{"formula": "the gas-phase dissociation NS → N + S", "xc": "B2GP-PLYP-D3(BJ)//ωB97X-D3(BJ)", "remark": "not checked against measurements", "BDE at 0 K [eV]": 4.66}
{"formula": "SiF on the mixed cobalt/silicon-terminated CoSi (100) surface", "xc": "r2SCAN+rVV10//rev-vdW-DF2", "remark": "the same calculation in rev-vdW-DF2 missed its lab check; the slab's lower magnetic state isn't used", "energy of formation from HF(g), SiH4(g) and H2(g) [eV]": -1.69}
{"formula": "N dopant at the O site of amorphous In-Ga-O with cation ratio In:Ga = 1:2", "case": "O site, originally CN = 3 with r(O–Ga) = 1.94, 1.97 Å and r(O–In) = 2.19 Å, E_C − E_F = 0, w.r.t. ½N2 and ½O2", "xc": "DD-PBE0", "remark": "a learned potential made the glass; not checked against measurements, and a related check on crystals missed; one site in one model", "E^f (q = +1) [eV]": 6.40, "E^f (q = -1) [eV]": 3.57}
{"formula": "h-BN-like bulk Al0.67Sc0.33N (layers kept flat) with 8.33% cation-site Be and 8.33% anion-site O substitution", "case": "unstressed, disorder represented by a single Al28Sc16Be4N44O4 quasirandom cell", "xc": "PBEsol", "remark": "the same calculation in HSE06 missed its lab check", "computed VBM–CBM gap (counting any defect levels) [eV]": 1.57}
{"formula": "gaseous CoCp(C2H4)", "case": "name: (cyclopentadienyl)(ethylene)cobalt", "xc": "ωB97M-V//ωB97X-D3(BJ)", "remark": "not checked against measurements; spin-contaminated", "electron affinity (vertical) [eV]": 0.08}
{"formula": "Ru", "sg": "P63/mmc", "case": "Mn_Ru at the prismatic ⟨a⟩ edge dislocation, 1/3⟨11-20⟩(1-100) slip system, line direction ξ = [0001], 1 defect per 8.5 Å of line length", "xc": "PBEsol", "d_NN(Mn) in the bulk [Å]": 2.6, "Löwdin charge of Mn in the bulk [e]": 0.34, "Hirshfeld moment on the Mn atom in the bulk crystal [Bohr magnetons]": 0.48}
{"formula": "gaseous ZrMeCl⁺", "case": "doublet, cation of: chloro(methyl)zirconium", "xc": "ωB97X-D3(BJ)", "Zr partial atomic charge (Hirshfeld) [e]": 1.07, "Hirshfeld charge on the CH₃ ligand [e]": -0.02, "Cl partial atomic charge (Hirshfeld) [e]": -0.05, "Hirshfeld atomic spin population of zirconium": 0.97, "Hirshfeld spin on the Me ligand": 0.02, "Hirshfeld atomic spin population of chlorine": 0.01}
{"formula": "methylated amorphous SiO2 with 2.8 Si-CH3/nm² and 1.4 OH/nm² (model of SiOCH)", "case": "reaction O-H* + Ru(acac)3 → O-Ru(acac)2* + Hacac (Ru(acac)3 = tris(acetylacetonato)ruthenium) at a full inhibitor layer of (dimethylamino)trimethylsilane (bound by SiMe3(NMe2) + H* → SiC3H9* + C2H7N; 0.7 per nm²), 1.45 nm² supercell", "xc": "rev-vdW-DF2//r2SCAN+rVV10", "remark": "not checked against measurements; an unconfirmed saddle; one patch of a glass that a learned potential made; the slab may have a lower form", "transition-state energy relative to the separated reactants [eV]": 0.83}
{"formula": "Ta((CH3)3CNH2)(NH) adsorbed on N-terminated ε-TaN(10-11)", "xc": "optB88-vdW//rev-vdW-DF2", "remark": "the same calculation in rev-vdW-DF2 missed its lab check", "formation energy referenced to solid Ta and gas-phase CH4, NH3 and H2 [eV]": 0.06}
{"formula": "the aqueous oxidation of the Si-Ge bond of Si(GeH3)(OH)2-GeH3 (a cluster model of SiGe) by HO2⁻", "case": "3 further explicit waters, etchant at 1 mol/L, multistep oxidation", "xc": "ωB97M-V/C-PCM//B3LYP-D4", "remark": "this method missed its lab check", "ΔG(separated reactants → reactant complex) at 25 °C [kJ mol⁻¹]": -25.8, "ΔG of TS1 for Si-O bond formation at 25 °C with respect to the separate reactants [kJ mol⁻¹]": 11.9, "Gibbs free energy of the intermediate (adduct) relative to the separated reactants at 25 °C [kJ mol⁻¹]": -22.1, "ΔG(TS2) vs. separated reactants (Ge–O forming, Si–Ge and O–O breaking, H transfer, 25 °C) [kJ mol⁻¹]": 5.1, "relative Gibbs energy of the post-reaction complex (25 °C, separated reactants as zero) [kJ mol⁻¹]": -480.1}
{"formula": "gas-phase reaction ZrCl3(StBu) → ZrCl3(SH) + Me2C=CH2", "xc": "transition-state theory on PBE0-D3(BJ)", "remark": "not checked against measurements", "base-10 logarithm of the high-pressure limiting rate constant (in s⁻¹) at 200 °C": -2.9, "base-10 logarithm of the high-pressure limiting rate constant (in s⁻¹) at 300 °C": 0.1, "base-10 logarithm of the high-pressure limiting rate constant (in s⁻¹) at 400 °C": 2.2}
{"formula": "CH2CO* → CHCO* + H* on Rh(111)", "xc": "rev-vdW-DF2", "remark": "not checked against measurements", "reaction energy with each species adsorbed separately [eV]": -0.17}
{"formula": "wurtzite AlN", "sg": "P63mc", "case": "Mg on Al's site next to a vacancy of N, charge 0, atom: Mg with 3 N at 2.01 to 2.03 Å, part of the defect", "xc": "PBEsol ΔSCF on r2SCAN geometries", "remark": "such values missed their lab check, which had only other elements; the frozen core may make Mg's shifts 10 to 20% too large", "Mg 2p BE shift referenced to the magnesium-on-aluminum defect with charge -1 [eV]": 0.97}
{"formula": "AlCu", "sg": "C2/m", "case": "vacancies created by randomly removing Al atoms, 12% of Al sites, equivalent to 6.0 per 100 total lattice sites", "xc": "LDA on PBEsol geometries", "g(E_F), electronic density of states per atom at the Fermi level [states/(eV atom)]": 0.27}
{"formula": "InGaZnO4 quenched into the amorphous state at 270 K ps⁻¹", "case": "O atom (neighbours Zn at 1.84 Å (which has 3 O), Ga at 1.89 Å (5 O), Zn at 1.92 Å (4 O)), defect-free, melt-quenched sample 2, broadened by 1 eV, energy scale aligned to the experimental peak of ZnO", "xc": "LAK with a full core hole on r2SCAN geometries", "remark": "not checked against measurements; a learned potential made the glass", "O K-edge XAS peak cross-section (1st of 4 peaks) [Mb]": 0.96, "σ_peak (O K-edge, 2nd of 4 peaks) [Mb]": 0.51, "absolute height of the 3rd of 4 oxygen K-edge absorption peaks [Mb]": 0.60, "O K-edge XAS peak cross-section (peak 4 of 4) [Mb]": 0.59}
{"formula": "one Ne atom on free-standing monolayer h-BN with a ten-atom hole (two fused rings) whose 8 rim atoms each carry one H", "case": "the relaxed defect's two sides differ, and one is called the upper, in its physisorption well on the upper side", "xc": "HSE06-D3(BJ) on r2SCAN+rVV10 geometries", "computed E_g at Γ (94-atom periodic sheet) [eV]": 5.62}